DFT results

formula	symmetry	method	p-type doping limit above the valence-band top [eV]	n-type doping limit below the conduction-band bottom [eV]
cubic Mg2Si (dimagnesium silicide)	#225	the study of doping limits (r2SCAN, against HSE06's band edges)	-0.31	-0.67